crystal, method, remark, result
a single Zr adatom at a B step (with a triangular microfacet) of Hf(0001), transition-state theory on RPBE with PBEsol's prefactor, "the same calculation in r2SCAN+rVV10 missed its lab check on barriers; the program warned about an electronic state; the prefactor is assumed, and may be tenfold off; only a scale, as the barrier is under 3 kT", "interlayer mass-transport rate per path, exchange mechanism, downward, at 250 °C 1.5e+11 s⁻¹; interlayer mass-transport rate per path, exchange mechanism, downward, at 400 °C 2.4e+11 s⁻¹"
a single Ir adatom at a B step (with a triangular microfacet) of Au(111), transition-state theory on r²SCAN+rVV10, "this method missed its lab check on barriers; the adatom is metastable, as it's lower once it enters or rearranges the surface; functionals disagree on its spin; the prefactor is assumed, and may be tenfold off; only a scale, as the barrier is under 3 kT", "interlayer mass-transport rate per path, exchange mechanism, downward, at 25 °C 5.8e+11 s⁻¹; interlayer mass-transport rate per path, exchange mechanism, downward, at 100 °C 7.5e+11 s⁻¹; interlayer mass-transport rate per path, exchange mechanism, downward, at 250 °C 1e+12 s⁻¹; interlayer mass-transport rate per path, exchange mechanism, downward, at 400 °C 1.2e+12 s⁻¹"